| Formula | Space group | System | Method | Remark | Result |
|---|---|---|---|---|---|
| (10$\bar{1}$0)-oriented TaMoAs$_{2}$ surface | #164 | 8.6 Å thick film | r²SCAN | - | electron work function 4.6 eV |
| (1 1 1)-oriented Hf$_{6}$In$_{2}$S surface | #225 | 10.5 Å thick film | PET-OMAD-S+D3(BJ) (machine-learned potential) | - | surface energy γ 2.3 J/m² |
| (1 0 1)-oriented K$_{2}$MnCl$_{4}$Br$_{2}$ surface | #139 | 5.7 Å thick film | HISS | - | conduction band minimum below the vacuum level 5.8 eV |
| BeV$_{2}$O$_{6}$ | #5 | N$_\text{O}$ defect (site 3 of 3), 8.33% N doping | HSE06 | doubtful | theoretical max. energy gap near E$_{F}$ 2.525 eV; theoretical E$_{LUMO}$ − E$_{HOMO}$ 2.525 eV; net μ$_{spin}$ per cell 1 μ_B; maximum site-projected spin moment 0.700 μ_B |
| lutetium pyrosilicate | #14 | neutral v$_\text{Si}$ defect, 44-atom simulation cell | DD-r2SCANH | - | theoretical E$_{LUMO}$ − E$_{HOMO}$ 5.046 eV; net μ$_{spin}$ per cell 4 μ_B; maximum site-projected spin moment 0.778 μ_B |
| ZnTiSiO$_{5}$ | #9 | Bi$_\text{Si}$ defect, on 1 of 4 sublattice sites | HSE06 | - | substitutional energy 8.1 eV |
| Zr$_{3}$Au$_{2}$In | #123 | Hf$_\text{Zr}$ defect (next to 4 Au, 4 In and 4 Zr), on 1 of 12 sublattice sites | HSE06 | - | D(E) averaged from about 0.4 eV below to about 0.4 eV above E$_{F}$ 0.714 states/eV per atom |
| TiSnS$_{2}$Se$_{2}$ | #156 | P$_\text{Se}$ defect (site 3 of 4), on 1 of 16 sublattice sites | HSE12 | - | theoretical max. energy gap near E$_{F}$ 0.452 eV; theoretical E$_{LUMO}$ − E$_{HOMO}$ 0.000 eV |
| Cr2NbMoN4 | P3m1 | - | PBEsol | - | lowest q = 0 optical phonon frequency ν$_{opt}$ (minus sign if imaginary) 146.3 cm-1 |
| cadmium indate | #141 | Bi$_\text{Cd}$ defect, on 1 of 4 sublattice sites | r2SCAN+D3(BJ)-ATM | - | substitutional energy 1.6 eV |
| (0 0 1)-oriented Hf$_{2}$CuSi$_{4}$ surface | #63 | 7.3 Å thick film | PBEsol | - | surface energy γ 2.0 J/m² |
| MgAg$_{2}$GeS$_{4}$ | #82 | Se$_\text{S}$ defect, on 1 of 16 sublattice sites | r2SCAN+D3(BJ) | doubtful: it includes the strain energy of another functional's geometry | substitutional energy 0.4 eV |
| Pd$_{5}$CuSn$_{2}$ | #55 | neutral v$_\text{Pd}$ defect (site 2 of 3), pure-element reservoirs, 32-atom supercell | r2SCAN+SOC | doubtful: it includes the strain energy of another functional's geometry | defect formation energy 1.2 eV |
| AgHgPS4 | I-4 | - | r²SCAN | - | electron effective mass m* 0.27 mₑ |
| Pt$_{7}$Cu | #225 | Pd$_\text{Cu}$ defect, on 1 of 4 sublattice sites | PBEsol+DMFT | - | largest long-lived d-shell local moment in the paramagnetic state 0.103 μ_B; maximum short-time (τ = 0) d-shell moment 0.735 μ_B |
| Lu$_{2}$SnTe | #122 | - | PBEsol | - | frequency of the highest optical mode at Γ in the computed cell 166.3 cm-1 |